monoclinic CoCrTe4 (No. 14); GGA-PBEsol (remark: doubtful); mass density: 8.163 g/cm3; mean distance to the closest neighbouring atom: 2.583 Å; unit-cell parameter a: 6.322 Å; lattice parameter b: 6.314 Å; c-axis length: 6.333 Å; interaxial angle β in the conventional cell: 90.77 deg